Computed values

Crystal; Case; Functional; Remark; Infrared intensity per cell for polarization perpendicular to the surface [km/mol]
α-cristobalite SiO2(101) with 4.9 single silanols per nm²; "band of the bend of CH bonded to two C and Hf (the 5th highest in wavenumber of 6 such; 4 modes per cell) at the reacting site after the step O-H* + HfCp2Me2 → O-Hf(C5H5)2Me* + CH4, 1.6 nm² cell"; r2SCAN+rVV10; "not checked against measurements; the product may have lower forms"; 29
bare (0001)-oriented β-Si3N4 surface; "band of the rock of CH3 bonded to N (mixed with the antisymmetric N-C stretch of CH3 bonded to N; the 3rd highest in wavenumber of 3 such; one mode per cell) at the reacting site after the step SiMe3(NMe2) → SiMe3* + NMe2*, cell covering 1.5 square nanometres"; DFT (PBEsol); "not checked against measurements; the product may have lower forms"; 0.6
p(2×2) buckled-dimer reconstruction of clean Si(100); band of the umbrella of CH3 bonded to N (4 modes per cell) at the reacting site after the step Hf(NEtMe)4 → Hf(NEtMe)3* + NEtMe*, cell covering 1.2 square nanometres; rev-vdW-DF2; "not checked against measurements; the product may have lower forms"; 1.0
amorphous InGaZnO4 surface carrying 6.9 × 10¹⁴ OH/cm²; "band of the Zn-O stretch of O bonded to Ga and Zn (mixed with the Ga-O stretch of O bonded to Ga and Zn; one mode per cell) at the reacting site after the step O-H* + O-ZnEt* → (O)2Zn* + C2H6 (earlier: ZnEt2 binds at O-H and loses Et as C2H6), cell covering 1.2 square nanometres"; rev-vdW-DF2; "not checked against measurements; one small patch, and a learned potential made the glass; the product may have lower forms"; 3.6